Q: What does PBE give for BaMgTe₂O₇ [#40] (+3% uniaxial deformation along [100])?
A: The electron effective mass is 1.18 m_e.